Computed values

Q: What does DFT (r2SCAN) give for Mn on Al's site at the As core of the perfect 60° dislocation in AlAs [F-43m] (Burgers vector 1/2⟨110⟩, line along ⟨110⟩, glide plane (111), core structure: glide set, with a 5/7 ring and a single period, one defect per 16.1 Å of line) (remark: this method missed its lab check in Si; includes the potential of a charged line, which depends on the cell)?
A: The binding energy to the dislocation (positive = attractive) at a Fermi level 0.41 eV above the VBM is 1.46 eV and the binding energy to the dislocation (positive = attractive) at a Fermi level 1.35 eV above the VBM is 0.42 eV.

Q: What does r2SCAN+rVV10 give for an isolated niobium adatom on Ru(0001) at full hydrogen coverage of the fcc hollows (remark: this method missed its lab check on metal adatoms; the adatom is metastable, as it's lower once it enters or rearranges the surface)?
A: The energy of adsorption from the free atom (negative for stable adsorption) is -4.788 eV.

Task: estimate the LAK on r2SCAN geometries result for GaP (space group F-43m) doped with 7.7×10²⁰ cm⁻³ Ge occupying 3.12% of the Ga sublattice (periodic array of neutral dopants, at the undoped r2SCAN lattice, no spin-orbit coupling) (remark: not checked against measurements; its carriers are neither clearly free nor bound).
Answer: doping-induced valence band edge shift (aligned at the host cores) -0.034 eV, unfolded spectral weight of the valence band maximum 100 %, Ge contribution to the valence band maximum 0.5 % and valence band edge spin splitting (minority minus majority) 0.008 eV

Task: estimate the DFT (r2SCAN) result for an In atom (bonded to 5 O; 2.75 Å from the defect) at interstitial H (charge +1; as a hydroxyl; nearest metals Zn at 2.3 Å, Zn at 2.5 Å, In at 2.7 Å, In at 2.7 Å and In at 2.7 Å) in amorphous In-Zn oxide (In:Zn = 1:2) (remark: such values missed their lab check, which had only other elements; a learned potential made the glass; the sign means little, as η is near 1).
Answer: quadrupole coupling constant C_Q of ¹¹⁵In -164 MHz and quadrupole asymmetry parameter η 0.92

Task: estimate the r2SCAN on r2SCAN+rVV10 geometries result for a Cl atom (bonded to 2 Zn of the surface; Cl-surface Zn 2.20 to 2.52 Å) of the adsorbed product of the step TiCl3* → TiCl2* + Cl* (earlier: TiCl4 dissociates at its bond to Cl) on clean (10-10) surface of wurtzite ZnO (coverage 0.75 per nm²) (remark: the product may have lower forms).
Answer: Q_Bader of Cl (ground state) -0.57 e, atoms-in-molecules (AIM) charge on Cl with the core vacancy present and its charge counted 0.08 e and screening electrons gained by the adsorbate with the core hole (Bader count, which overstates charge transfer) 0.31

Q: What does DD-r2SCAN give for Mn_Ga-O_N in hexagonal GaN (in its lowest form at each charge) (remark: the pair may not be bound; not checked against measurements)?
A: The defect relaxation volume in charge state +2 at E_F = E_VBM is 1.6 Å3, the relaxation volume of the defect with charge +2, electron chemical potential at the CBM is 13.7 Å3, the strain derivative of the defect formation energy, dE_f/dε, for biaxial tension in the (001) plane, q = +2, E_F at the VBM is -129 meV/%, the strain derivative of the defect formation energy for uniaxial stress along [100] (tensile strain positive), charge state +2, E_F at the VBM, minimum over defect orientations is -63 meV/% and the formation energy change per unit tensile strain under [100] uniaxial stress, highest value over orientations, q = +2, E_F at the valence band maximum is -5 meV/%.

Task: estimate the PBEsol on HSE06 geometries result for B_Al-Zr_Al in wurtzite AlN [P63mc] (charge 0, spin 1/2, about C1 symmetry, nucleus: B with 4 N at 1.59 to 1.72 Å, part of the defect, 3.15 Å from the atom with the most spin).
Answer: isotropic hyperfine parameter a for ¹¹B 36.7 MHz, ¹¹B anisotropic hyperfine constant b (A∥ = a + 2b) 1.82 MHz, boron-11 quadrupole coupling constant (QCC) 0.51 MHz and spin density integrated over the atom's Voronoi cell 0.020 electrons

Q: What does hybrid DFT (HSE06) give for Hf on Si's site next to Hf on Si's site in alpha-quartz SiO2 [P3221] (charge +1, spin 1/2, about C1 symmetry, nucleus: O with 2 Hf at 2.08 to 2.14 Å, with the most spin)?
A: The isotropic hyperfine interaction with the oxygen-17 nucleus is -41.6 MHz, the axial component of the ¹⁷O hyperfine tensor, (A∥ − A_iso)/2 is -127 MHz, the ¹⁷O quadrupole coupling constant is -14.9 MHz, the η is 0.26, the spin density integrated over the atom's Voronoi cell is 0.876 electrons and the integrated s spin density inside the atomic PAW sphere is 0.012 electrons.